Compound & System & Functional & Remark & Saturation packing density, limited by available sites or by a loss of over 0.7 eV in energy gain relative to the first molecule [molecules per nm²] \\
\hline
amorphous SiO$_2$ film surface with an areal OH density of 4.1/nm² & inhibitor layer of dichlorodimethylsilane (bound by SiMe2Cl2 + H* → SiC2H6Cl* + HCl), cell footprint 1.45 nm² & HSE06-D3(BJ)//r²SCAN+rVV10 & r2SCAN+rVV10 missed its lab check on layers' densities and losses; one patch of a glass that a learned potential made; the slab has a lower form; this layer may not form & 2.8 \\